Simulation summary

At the r2SCAN+U level, VMo2O5 in Cc shows a largest atomic moment of 1.69 μB, a magnetisation of 0.25 T and a lead of parallel spins over the best other order of -18 meV per magnetic atom.
According to r2SCAN+U, Mo₃O₈ in P2₁/c has a largest atomic moment of 1.03 μB, a magnetisation of 0.00 T and a lead of parallel spins over the best other order of -11 meV per magnetic atom.
At the r2SCAN+rVV10 level, Ru2VO7 in P2/c shows a largest atomic moment of 0.90 μB, a magnetisation of 0.00 T, a size of the spin polarisation at Fermi level of 0.00 % and a lead of parallel spins over the best other order of -57 meV per magnetic atom.
According to r2SCAN+U, MoFeO₃ in P3̄1c has a largest atomic moment of 4.00 μB, a magnetisation of 0.00 T and a lead of parallel spins over the best other order of -350 meV per magnetic atom.
At the r2SCAN+rVV10 level, Cs2TlMnICl5 in P4/mmm shows a largest atomic moment of 4.10 μB, a magnetisation of 0.00 T, a size of the spin polarisation at Fermi level of 0.00 % and a lead of parallel spins over the best other order of -7 meV per magnetic atom.
At the r2SCAN+U+rVV10 level, NiZnSb₂O₅ in P1 shows a largest atomic moment of 1.70 μB, a magnetisation of 0.00 T and a lead of parallel spins over the best other order of -5 meV per magnetic atom.
According to r2SCAN+U, HfMoO4 in P21/c (remark: the magnetic order is undecided) has a largest atomic moment of 1.25 μB, a magnetisation of 0.36 T and a lead of parallel spins over the best other order of 0.0 meV per magnetic atom.
At the DFT (r2SCAN) level, MnSm₂BaHPO₂F₂ in R3m (remark: 4f moments left out) shows a largest atomic moment of 3.29 μB, a magnetisation of 0.00 T and a lead of parallel spins over the best other order of -221 meV per magnetic atom.
According to r2SCAN+rVV10, RuCr₂S₅ in C2/c (remark: the magnetic order is undecided) has a largest atomic moment of 2.66 μB, a magnetisation of 0.11 T and a lead of parallel spins over the best other order of -4 meV per magnetic atom.
According to r2SCAN+U, VMnO₄ in P2₁ has a largest atomic moment of 3.31 μB, a magnetisation of 0.74 T and a lead of parallel spins over the best other order of 6 meV per magnetic atom.
At the r2SCAN+rVV10 level, FeGeS₂ in Pbcm (remark: the magnetic order is undecided) shows a largest atomic moment of 3.46 μB, a magnetisation of 0.00 T and a size of the spin polarisation at Fermi level of 0.00 %.
At the DFT (r2SCAN) level, RuSi2O6 in P21 shows a largest atomic moment of 1.02 μB, a magnetisation of 0.00 T and a size of the spin polarisation at Fermi level of 0.00 %.
According to DFT (r2SCAN), SnCr₆Ca in Pmma has a largest atomic moment of 2.99 μB and a magnetisation of 0.00 T.
According to r2SCAN+U+rVV10, HfNiBi₂O₆ in P2₁/c has a largest atomic moment of 1.66 μB, a magnetisation of 0.00 T and a lead of parallel spins over the best other order of -61 meV per magnetic atom.
At the DFT (r2SCAN) level, Cm in P6₃/mmc shows a largest atomic moment of 7.26 μB, a magnetisation of 0.00 T, a size of the spin polarisation at Fermi level of 0.00 % and a lead of parallel spins over the best other order of -105 meV per magnetic atom.
At the DFT (r2SCAN) level, Ag₂CsF₅ in C2/c shows a largest atomic moment of 0.42 μB and a magnetisation of 0.00 T.